A15 Mo3Sn (Pm-3n), +0.8% biaxial strain in the (110) plane by PBEsol+DMFT → maximum long-time d-shell magnetic moment in the paramagnetic phase 0.102 Bohr magnetons, largest instantaneous d-shell magnetic moment 1.770 Bohr magnetons, ratio of the quasiparticle effective mass to the band mass 1.122
AlMnSi (No. 139) by PBEsol+DMFT → maximum long-time d-shell magnetic moment in the paramagnetic phase 0.307 Bohr magnetons, largest instantaneous d-shell magnetic moment 1.786 Bohr magnetons, ratio of the quasiparticle effective mass to the band mass 1.268
MgLaNi2P2 (P-3m1) by PBEsol+DMFT → maximum long-time d-shell magnetic moment in the paramagnetic phase 0.063 Bohr magnetons, largest instantaneous d-shell magnetic moment 0.950 Bohr magnetons, ratio of the quasiparticle effective mass to the band mass 1.219
NiLa2Sb (No. 38), constrained to the Sc2NiSb lattice by PBEsol+DMFT → maximum long-time d-shell magnetic moment in the paramagnetic phase 0.040 Bohr magnetons, largest instantaneous d-shell magnetic moment 0.981 Bohr magnetons, ratio of the quasiparticle effective mass to the band mass 1.049
InCo2Cr (No. 139) by PBEsol+DMFT → maximum long-time d-shell magnetic moment in the paramagnetic phase 3.147 Bohr magnetons, largest instantaneous d-shell magnetic moment 3.490 Bohr magnetons
Cs3CuF6 (P-1) by PBEsol+DMFT → maximum long-time d-shell magnetic moment in the paramagnetic phase 1.802 Bohr magnetons, largest instantaneous d-shell magnetic moment 1.849 Bohr magnetons
Pt3RuCa2 (No. 166) by PBEsol+DMFT → maximum long-time d-shell magnetic moment in the paramagnetic phase 0.385 Bohr magnetons, largest instantaneous d-shell magnetic moment 1.510 Bohr magnetons, ratio of the quasiparticle effective mass to the band mass 1.280
ZnTaTi2 (No. 123) by PBEsol+DMFT → maximum long-time d-shell magnetic moment in the paramagnetic phase 0.199 Bohr magnetons, largest instantaneous d-shell magnetic moment 1.671 Bohr magnetons, ratio of the quasiparticle effective mass to the band mass 1.133
MoRu3Co2 (P-6m2) by PBEsol+DMFT → maximum long-time d-shell magnetic moment in the paramagnetic phase 0.642 Bohr magnetons, largest instantaneous d-shell magnetic moment 1.756 Bohr magnetons, ratio of the quasiparticle effective mass to the band mass 1.704
Hf2TaMoS4Se4 (C2/m) by PBEsol+DMFT (remark: not the ground state) → maximum long-time d-shell magnetic moment in the paramagnetic phase 2.164 Bohr magnetons, largest instantaneous d-shell magnetic moment 2.611 Bohr magnetons
antiperovskite Co4N by PBEsol+DMFT → maximum long-time d-shell magnetic moment in the paramagnetic phase 1.722 Bohr magnetons, largest instantaneous d-shell magnetic moment 1.914 Bohr magnetons
Co3SnGe2 (No. 191) by PBEsol+DMFT → maximum long-time d-shell magnetic moment in the paramagnetic phase 0.067 Bohr magnetons, largest instantaneous d-shell magnetic moment 1.365 Bohr magnetons, ratio of the quasiparticle effective mass to the band mass 1.257
MnFePtAl (F-43m) by PBEsol+DMFT → maximum long-time d-shell magnetic moment in the paramagnetic phase 3.514 Bohr magnetons, largest instantaneous d-shell magnetic moment 3.685 Bohr magnetons
Zn3Ni2IrZr3 (No. 189) by PBEsol+DMFT → maximum long-time d-shell magnetic moment in the paramagnetic phase 0.031 Bohr magnetons, largest instantaneous d-shell magnetic moment 1.025 Bohr magnetons, ratio of the quasiparticle effective mass to the band mass 1.049
V6MoW3 (Amm2), on the lattice of Nb6MoW3 by PBEsol+DMFT → maximum long-time d-shell magnetic moment in the paramagnetic phase 0.454 Bohr magnetons, largest instantaneous d-shell magnetic moment 1.976 Bohr magnetons, ratio of the quasiparticle effective mass to the band mass 1.319
GaFe7 (No. 139), (110) plane strained biaxially by +1.5% by PBEsol+DMFT → maximum long-time d-shell magnetic moment in the paramagnetic phase 2.323 Bohr magnetons, largest instantaneous d-shell magnetic moment 2.614 Bohr magnetons
MoNbSSe3 (No. 156) by PBEsol+DMFT → maximum long-time d-shell magnetic moment in the paramagnetic phase 0.240 Bohr magnetons, largest instantaneous d-shell magnetic moment 1.760 Bohr magnetons, ratio of the quasiparticle effective mass to the band mass 1.148
CrNbC2 (No. 123) by PBEsol+DMFT → maximum long-time d-shell magnetic moment in the paramagnetic phase 1.770 Bohr magnetons, largest instantaneous d-shell magnetic moment 2.462 Bohr magnetons
TiW2Ta (No. 44) by PBEsol+DMFT → maximum long-time d-shell magnetic moment in the paramagnetic phase 0.122 Bohr magnetons, largest instantaneous d-shell magnetic moment 1.590 Bohr magnetons, ratio of the quasiparticle effective mass to the band mass 1.045
Co8MoCr (No. 83) by PBEsol+DMFT → maximum long-time d-shell magnetic moment in the paramagnetic phase 0.698 Bohr magnetons, largest instantaneous d-shell magnetic moment 2.273 Bohr magnetons, ratio of the quasiparticle effective mass to the band mass 1.875
V2HfS4Se2 (No. 164) by PBEsol+DMFT → maximum long-time d-shell magnetic moment in the paramagnetic phase 0.871 Bohr magnetons, largest instantaneous d-shell magnetic moment 1.953 Bohr magnetons, ratio of the quasiparticle effective mass to the band mass 1.823
VPd2Ag (P4/mmm) by PBEsol+DMFT → maximum long-time d-shell magnetic moment in the paramagnetic phase 0.941 Bohr magnetons, largest instantaneous d-shell magnetic moment 2.165 Bohr magnetons, ratio of the quasiparticle effective mass to the band mass 1.645
La3FeBi (R3m) by PBEsol+DMFT → maximum long-time d-shell magnetic moment in the paramagnetic phase 0.157 Bohr magnetons, largest instantaneous d-shell magnetic moment 1.679 Bohr magnetons, ratio of the quasiparticle effective mass to the band mass 1.073
FeGe2 (No. 69) by PBEsol+DMFT → maximum long-time d-shell magnetic moment in the paramagnetic phase 0.808 Bohr magnetons, largest instantaneous d-shell magnetic moment 1.829 Bohr magnetons, ratio of the quasiparticle effective mass to the band mass 2.299